Task: estimate the HSE06 + transition-state theory with a kT/h prefactor result for a Si dangling bond (backed by two Si and one O) near the interface of HfSiO4 on Si(001) (0.7 Å into the Si from interface 1, the upper (001) face of Si against HfSiO4, total charge 0, reaction: Si• + H2O → Si-OH + H) (remark: one path at one site in one model; the released atom ends up bonded, not free; more than one step, with one saddle converged; not checked against measurements).
Answer: common logarithm of the zero-point-corrected back-reaction rate in s⁻¹ at 125 °C 1.7 and common logarithm of the zero-point-corrected back-reaction rate in s⁻¹ at 400 °C 6.5

Q: What does HISS + transition-state theory with a kT/h prefactor give for a Ga dangling bond (two Sb and one O neighbours) near the interface of Al2O3 on Ga-terminated GaSb(001) (0.2 Å into the GaSb from interface 1, the upper cation-terminated (001) face of GaSb against Al2O3, total charge +1, reaction: Ga-H + H on an anion → bare Ga + H2) (remark: one path at one site in one model; not checked against measurements)?
A: The common logarithm of the zero-point-corrected back-reaction rate in s⁻¹ at 125 °C is 9.0 and the common logarithm of the zero-point-corrected back-reaction rate in s⁻¹ at 400 °C is 10.8.